r2SCAN run on YPd5Al2 in I4/mmm, under 15 GPa pressure finished: calculated bandgap = 0.0 eV
PET-OMat-S (machine-learned potential) run on HgS in P3m1 finished: formation energy = -0.1 eV atom⁻¹; vs lab value: HgS (α (cinnabar), P3121): formation enthalpy -58.2 kJ/mol (298 K)
PET-OMAD-S (machine-learned potential) run on In5AlP4Sb2 in P3m1 finished: GH = 23.68 GPa, Hill-averaged Young's modulus = 62.28 GPa, c11 = 90.20 GPa, c12 = 40.50 GPa, c13 = 34.00 GPa, c33 = 109.0 GPa
PET-OMat-S (machine-learned potential) run on Na2MgH4 in I4/mmm (remark: without LO-TO splitting) finished: top zone-centre optical mode = 1460 cm⁻¹
evGW0@r2SCAN run on Mg2ZnSe2Te in I-4m2 finished: calculated direct gap Eg,dir = 3.443 eV
PBEsol+D3(BJ) run on InTe in C2/m finished: hole effective mass (harmonic mean over directions) = 0.258 mₑ; vs lab value: InTe (tetragonal, I4/mcm): hole mass 0.26 m_e
PBEsol+DMFT run on RhSb2 in P21/c, -1.2% strain applied along the [100] axis finished: maximum long-time d-shell magnetic moment in the paramagnetic phase = 0.000 Bohr magnetons, max. instantaneous d moment = 1.144 Bohr magnetons, mass enhancement m*/m = 1.032
r2SCAN run on MnFeCu2Te4 in P-42m finished: atomic volume = 26 A^3/atom
HSE06 run on V4CdO10 in Amm2 (remark: doubtful) finished: calculated bandgap = 1.6 eV
PBEsol run on Mn2FePtPd2 in P4mm, +3% uniaxial strain along [110] (remark: not the ground state) finished: density of states N(E) averaged over approximately EF ± 0.2 eV = 0.612 states/eV per atom, electron spin polarization in an energy window around EF = -50.98 %, max. atomic spin moment ms = 3.823 Bohr magnetons, strain energy = 5.541 meV/atom, longitudinal stress in uniaxial tension (+) or compression (−) = 4.301 GPa
PET-OMAD-S (machine-learned potential) run on Ba3Be3As2PH3 in R3, +2.4% biaxial strain in the (10-10) plane finished: strain energy = 7.161 meV/atom, average in-plane normal stress (+ tensile, − compressive) = 2.611 GPa
r2SCAN run on CrPt6P in P4/mmm finished: atomic volume = 15 A^3/atom
CAM-B3LYP run on YTa7O19 in P-6c2 finished: calculated bandgap = 7.9 eV
PBEsol+DMFT run on MgTiCl6 in R-3 finished: maximum long-time d-shell magnetic moment in the paramagnetic phase = 0.000 Bohr magnetons, max. instantaneous d moment = 1.282 Bohr magnetons
r2SCAN run on PbCd3SeTe3 in R3m finished: atomic volume = 37 A^3/atom
DD-r2SCANH run on RbK2Tl3I6 in C2/m finished: calculated direct gap Eg,dir = 4.803 eV
PBEsol run on MgP2 in Cmce finished: calculated bandgap = 0.7 eV
BEEF-vdW run on C8H2Cl4O4 in C2/m, under 1.5 GPa pressure finished: calculated direct gap Eg,dir = 3.611 eV
EAM (force field) run on Co2NiCu2 in R-3m (remark: without LO-TO splitting) finished: top zone-centre optical mode = 300 cm⁻¹
LDA run on Li4CdN2 in C2/m, ε_biax = +1.2% in the (0001) plane finished: calculated direct gap Eg,dir = 1.487 eV
PBEsol run on Mo4Ru5Al in P4/mmm finished: density of states N(E) averaged over approximately EF ± 0.2 eV = 0.952 states/eV per atom
SCAN+rVV10 run on NbSn2SSe5 in P3m1 finished: density of states N(E) averaged over approximately EF ± 0.2 eV = 0.279 states/eV per atom
rev-vdW-DF2 run on PtNO2F6 in Cmmm finished: atomic volume = 13 A^3/atom
PBEsol run on Co4ZnIn3 in P4/mmm finished: density of states N(E) averaged over approximately EF ± 0.2 eV = 0.666 states/eV per atom, GH = 69.17 GPa, Hill-averaged Young's modulus = 181.6 GPa, c11 = 214.1 GPa, c12 = 132.2 GPa, c13 = 136.7 GPa